HSE06 on r2SCAN geometries gives an O atom (bonded to 2 In and 1 Ga; 3.12 Å from the defect) at interstitial H (charge -1; as a hydroxyl; nearest metals Ga at 2.6 Å, Ga at 2.7 Å, Zn at 2.8 Å, In at 2.9 Å and In at 3.0 Å) in amorphous InGaZnO4 of low density (5.53 g/cm³) (remark: such values missed their lab check; a learned potential made the glass; metals trap two of the electrons, and in HSE06 such forms are almost never as stable as charge +1; includes a lasting rearrangement of the glass) a quadrupole coupling C_Q of ¹⁷O of 3.95 MHz.